[r2SCAN meta-GGA] Ga₄PdSc₅ (P4/mmm): volume = 19 Å³ per atom
[TM] NbMoCr2C2 (P4mm), (110) surface, 8.6 Å film (remark: doubtful: it includes the strain energy of another functional's geometry): surface energy = 2.2 J/m²
[DFT (PBEsol)] anti-bixbyite Mg₃N₂, Sr replacing Mg (Sr_Mg), 1 in 24: substitution energy = 1.5 eV
[HSE06 hybrid DFT] ordered BaMg₀.₇₅Zn₀.₂₅Ge (Imm2) (remark: doubtful: it includes the strain energy of another functional's geometry): energy of mixing from BaZnGe and BaMgGe in the P63/mmc structure = 8.356 meV/atom
[DFT (PBEsol)] Nb2GaC MAX phase (P63/mmc): volume = 14 Å³ per atom
[optB86b-vdW] ordered GeS₀.₅Te₀.₅ (R3m), (112̄0)-oriented surface, 6.0 Å film: ionization energy = 4.9 eV
[DFT (PBEsol)] VTi₂O₆ (P4₂/mnm), neutral antisite Ti on the vanadium sublattice (Ti_V), 36-atom cell: mean outward shift of the defect site's first shell of neighbours = 0.034 Å, largest shift of a host atom = 0.048 Å
[r2SCAN meta-GGA] Ga₂InAs₃ (Pmm2), Al replacing Ga (Al_Ga) (site 1 of 3), 1 in 8: lattice constant a = 4.105 Å, lattice constant b = 12.34 Å, lattice constant c = 5.819 Å, mean distance from the doped site to its 4 nearest neighbours = 2.477 Å, change in volume per atom = 0.008 %
[DFT-LDA] Ca5Ge3 (I4/mcm), neutral He interstitial, 32-atom cell, Ge-rich (remark: doubtful: it includes the strain energy of another functional's geometry): formation energy = 0.3 eV
[r2SCAN meta-GGA] Pt₃SeTe₅ (P31m), neutral missing Te atom (v_Te) (site 2 of 2), 27-atom cell, from the pure elements: formation energy = 1.7 eV
[r²SCAN+SOC] Zn₂CuPt₂Ti₂Mg (P4̄m2), neutral missing Pt atom (v_Pt) (8-fold site), 32-atom cell: density of states within about 0.4 eV of the Fermi level = 0.545 states/eV per atom
[r2SCAN meta-GGA] SrNaBO₃ (P2₁/c), neutral missing Na atom (v_Na), 48-atom cell: mean outward shift of the defect site's first shell of neighbours = 0.136 Å, largest shift of a host atom = 0.241 Å
[DFT (PBEsol)] RhMo₄V₅ (P4/mmm), (1 0 1)-oriented surface, 5.9 Å film: theoretical band gap = 0.0 eV
[HSE03] Ga₄ZnMn₅ (P4/mmm), (1 0 1)-oriented surface, 7.9 Å film: theoretical band gap = 0.0 eV
[HSE03] UReB3 (P63/mmc), Sc substituting for U, 1 in 12 (remark: doubtful): density of states within about 0.4 eV of the Fermi level = 0.363 states/eV per atom
[BLYP] Al₅AuIrLa (Imm2), (1 0 0)-oriented surface, 10.3 Å film: density of states within about 0.2 eV of the Fermi level = 0.461 states/eV per atom
[PBEsol+SOC] CoGa2S4 (I-4), In substituting for Co, 12.5% In: net spin moment of the cell = 19.99 μB, largest spin moment on one atom = 2.166 μB, largest orbital moment on one atom, in size = 0.177 μB
[optB88-vdW] ordered CaBiO₂I₀.₂₅Br₀.₅Cl₀.₂₅ (P1) (remark: doubtful: it includes the strain energy of another functional's geometry): formation energy = -2.3 eV per atom
[DFT (PBEsol)] Y₂La₂Ge₂O (I4/mmm), (1 0 0)-oriented surface, 6.8 Å film: work function = 3.1 eV
[HISS] In3Se2 (Fdd2), neutral Se interstitial, 30-atom cell: density of states within about 0.4 eV of the Fermi level = 0.198 states/eV per atom
[EV93] SnGa₂Al₃La₃O₁₄ (P321): hole mass (harmonic mean over directions) = 3.379 m_e
[DFT-LDA] Sc4AsTe3 (Cmmm), Al substituting for As, 1 in 4 (remark: doubtful: it includes the strain energy of another functional's geometry): substitution energy = 2.8 eV
[vdW-DF-C09] Zr2TiN (Immm) (remark: doubtful: it includes the strain energy of another functional's geometry): formation energy = -1.2 eV per atom
[optB88-vdW] YLaSr₂O₈ (Cm): volume = 16 Å³ per atom